According to r²SCAN+rVV10, the band of the C-C stretch of CH2 bonded to C and O (mixed with the rock of CH2 bonded to C and O; one mode per cell) at the reacting site after the step O-HfCl3* + glycol → O-HfCl2(OCH2CH2OH)* + HCl (earlier: HfCl4 binds at O-H and loses Cl as HCl) on α-cristobalite SiO$_2$(101) with a single-silanol density of 4.9 nm⁻² (A$_{cell}$ = 1.6 nm²) (remark: not checked against measurements; the product may have lower forms) has an IR intensity per cell from the dynamic dipole normal to the surface of 16 km/mol.